Calculated properties

Calculations on an O vacancy near the interface of SiO2 on the polar faces of 4H-SiC (model 3) (0.6 Å into the amorphous SiO2 from interface 2, the C face, (000-1), of 4H-SiC against SiO2, total charge 0, reaction: Si-C + H2O → Si-OH + H-C) with RPBE (remark: one path at one site in one model; the bonds that change differ from those named; may include a change elsewhere in the stack; not checked against measurements) yield an energy of the initial state with respect to the neutral site plus free H2O of 0.35 eV, an energy of the transition state with respect to the neutral site plus free H2O of 3.44 eV and a final-state energy on the reaction path, measured from the unreacted neutral site and isolated H2O of 0.26 eV.